Simulation summary

formula  system  theory  remark  result
Si vacancy with added H near the interface of HfO2/SiO2 on Si0.75Ge0.25(001) strained to Si  d = 3.1 Å into Si0.75Ge0.25, measured from interface 1 (SiO2 on the upper (001) face of Si0.75Ge0.25)  TASK  one site in one model; a metastable level in HSE06; the same calculation in HSE06 missed its lab check  0/-1 CTL relative to the Si0.75Ge0.25 VBM 0.27 eV
SiO2 on strained Si0.75Ge0.25(110), lattice-matched in-plane to Si  Si dangling bond (backed by three Si, a centre of the Pb family) near the interface, Si0.75Ge0.25 side of interface 2, d = 0.8 Å  HSE06  one site in one model; this method failed its lab check on Si and SiC  0/-1 CTL relative to the Si0.75Ge0.25 VBM 0.85 eV
missing silicon atom near the interface of pseudomorphic Si0.75Ge0.25 on Si(001)  distance from interface 1 into Si0.75Ge0.25 = 3.4 Å, 4 bonds to Si  HSE06  one site in one model; a nearby site is lower; a lower state of another sort isn't counted; this method missed its lab check  0/-2 CTL relative to the Si0.75Ge0.25 VBM 0.39 eV; E_C − E_t (0/-2, Si0.75Ge0.25) 0.52 eV; ε(0/-2) − E_VBM, Si 0.65 eV; trap level depth E_c − E_t for the 0/-2 transition, relative to E_c of silicon 0.47 eV